compound & symmetry & system & functional & remark & result \\
\hline
stishovite (SiO2) & P42/mnm & neutral silicon monovacancy, periodic cell with 24 atoms & DFT-r2SCAN & doubtful: the moment doesn't fit the electron count, so bands are partly filled on this k-mesh & net spin moment of the cell 3.795 μB; largest spin moment on one atom 0.495 μB \\
trigonal HfSSe & P-3m1 & neutral selenium monovacancy, periodic cell with 24 atoms & PBE+D3(BJ) & doubtful: the moment doesn't fit the electron count, so bands are partly filled on this k-mesh & net spin moment of the cell 0.663 μB; largest spin moment on one atom 0.088 μB \\
monoclinic MgSiO3 & C2/m & oxygen-site nitrogen (site 3 of 3), site fraction 1/18 & DFT-PBEsol & - & net spin moment of the cell 1 μB \\
rhombohedral ordered AlP0.375As0.625 & R3m & neutral aluminum monovacancy (site 3 of 8), periodic cell with 48 atoms & DFT-PBEsol & doubtful: the moment doesn't fit the electron count, so bands are partly filled on this k-mesh & net spin moment of the cell 1.667 μB; largest spin moment on one atom 0.176 μB \\